Simulation summary

Task: estimate the r²SCAN+rVV10 result for wurtzite GaN alloyed with In at 33.3% of the cation sites ((0001) film, εxx = εyy = 0%, single SQS cell (Ga₃₂In₁₆N₄₈), single ferroelectric domain) (remark: not checked against measurements).
Answer: elastic stiffness C11 303 GPa, elastic stiffness C12 128 GPa, elastic stiffness C13 100 GPa, elastic stiffness C33 328 GPa and elastic stiffness C44 76 GPa

Task: estimate the r²SCAN-D4//ωB97X-D3(BJ) result for the gas-phase ion-pair formation e⁻ + GeCl2(NMe2)2 → GeCl(NMe2)2⁺ + Cl⁻ + e⁻ (remark: not checked against measurements).
Answer: thermochemical threshold at 0 K 6.91 eV

Task: estimate the HISS result for an O vacancy with added Cl near the interface of amorphous SiO2 on amorphous InGaZnO4 (1.3 Å into the amorphous InGaZnO4 from interface 1) (remark: one site in one model; not checked against measurements).
Answer: binding energy with respect to atomic Cl (positive = exothermic binding), q = +1 → +1 4.13 eV and binding energy of Cl relative to a free Cl atom (positive if bound), Fermi level at the CBM of amorphous InGaZnO₄ 3.25 eV

Task: estimate the r²SCAN+rVV10 result for the reaction Hf(NMe2)4 → C8H23HfN4* + H* (by C-H scission; Hf(NMe2)4 = tetrakis(dimethylamido)hafnium) at a full inhibitor layer of p-toluidine (bound by toluidine → C7H8N* + ½ H2; 2.0 per nm²), less one molecule per cell, on bare W(110) (1.48 nm² cell).
Answer: Bader atomic charge of the W atom taking part in the reaction, at the transition state 0.22 e, Bader atomic charge of the C atom taking part in the reaction, at the transition state 0.15 e and Bader atomic charge of the H atom taking part in the reaction, at the transition state -0.14 e